Simulation summary

ωB97M-V//ωB97X-D3(BJ) predicts that the gas-phase dissociation SnH2(PMe3)⁻ (in loosely held pieces) → SnH(PMe3)⁻ + H (remark: not checked against measurements; a ground state's spin is unsure) has a ΔE of dissociation at 0 K of 2.63 eV.
DFT-PBEsol gives KTaO3 with the perovskite structure ((001) film at -3% biaxial strain, space group P4mm) (remark: not checked against measurements; functionals give different space groups) a strain-induced energy change ΔE from the zero-stress state of 165.9 meV per formula unit and an average in-plane stress (tensile positive) of -13.2 GPa.
HSE06 on r²SCAN geometries gives an O atom (bonded to 1 In, 1 Ga and 2 Zn; 2.53 Å from the defect) at interstitial H (charge +1; as a hydroxyl; nearest metals Ga at 2.4 Å, Zn at 2.5 Å, Zn at 2.7 Å, Zn at 2.8 Å and Ga at 2.9 Å) in amorphous InGaZnO4 (a-InGaZnO4) (remark: such values missed their lab check; a learned potential made the glass; includes a lasting rearrangement of the glass) a ¹⁷O C_Q of -3.13 MHz.
DD-PBE0 gives F on O's site in amorphous Ga-Zn oxide (Ga:Zn = 1:5) (at an O site originally bonded to Ga at 1.82 Å, Zn at 1.96 Å, Zn at 2.02 Å, Zn at 2.38 Å, Fermi level at the conduction band minimum, against ½F2 and ½O2) (remark: a learned potential made the glass; not checked against measurements; one site in one model) an E_f (q = +1) of -0.01 eV and an E_f (q = -1) of -0.36 eV.